Simulation summary

Fe5Zn [Cmmm, no. 65] by BLYP => magnetic moment 1.81 μB per atom
Fe2As2N3Br3 [P1, no. 1] by rVV10 => magnetic moment 0.00 μB per atom
ZrTa2VS8 [P2/m, no. 10] by rVV10 => magnetic moment 0.15 μB per atom
TiFeN [P4/nmm, no. 129], spins up-down-up-down by r2SCAN meta-GGA => magnetic moment 0.00 μB per atom
Co3Zn4 [R-3m], on the lattice of Ir3Zn4 by r2SCAN meta-GGA (remark: doubtful: a control may not isolate what it is meant to, or may not be quite as described) => magnetic moment 0.70 μB per atom
BaAu2VSe4 [I222, no. 23], spins ferromagnetic by DFT (PBEsol) => magnetic moment 0.13 μB per atom
MnPt2Co3 [C2/m, no. 12] by HSE06 hybrid DFT (remark: doubtful: the cell isn't fully relaxed) => magnetic moment 1.91 μB per atom
Fe4Co3PtB4 [Amm2, no. 38] by MS1 => magnetic moment 1.11 μB per atom
Mn2Li3Au3 [Pmmm, no. 47] by DFT (PBEsol) (remark: not the ground state) => magnetic moment 0.99 μB per atom
TiVPtS6 [Cm, no. 8], -1% biaxial strain in the (010) plane by DFT-LDA => magnetic moment 0.11 μB per atom
PbMn2Cl6 [P-31m, no. 162], -1% uniaxial strain along [0001] by DFT-LDA => magnetic moment 1.11 μB per atom
Rh8Fe [I4/mmm, no. 139] by r2SCAN meta-GGA => magnetic moment 0.21 μB per atom
FeCoSi [P63/mmc] by r2SCAN meta-GGA => magnetic moment 1.06 μB per atom
Co2NiAg3 [P3m1] by DFT-LDA => magnetic moment 0.65 μB per atom
Co2Cu5Ni5 [C2/m, no. 12], +1.5% biaxial strain in the (001) plane by DFT (PBEsol) => magnetic moment 0.46 μB per atom
MnIr3Al2 [P-3m1, no. 164], at 5 GPa by r2SCAN meta-GGA => magnetic moment 0.70 μB per atom